crystal, system, theory, remark, result
star-C4 adsorbed on Si-terminated tetragonal WSi2(112), star-C4: three bare carbon atoms around a fourth, rev-vdW-DF2, the surface itself rearranges, closest C(ads)–Si(surf) contact 1.86 angstrom; closest C(ads)–W(surf) contact 2.15 angstrom; max. C-C bond length (adsorbate) 1.50 angstrom
CH3CH(CH3)NCH2 adsorbate on a Ni/Si-terminated NiSi(010) slab (bulk axes b < a < c), -, rev-vdW-DF2, -, closest C(ads)–Si(surf) contact 1.93 angstrom; closest N(ads)–Si(surf) contact 1.80 angstrom; closest N(ads)–Ni(surf) contact 2.21 angstrom; maximum C–N bond distance in the adsorbate 1.50 angstrom; max. C-C bond length (adsorbate) 1.53 angstrom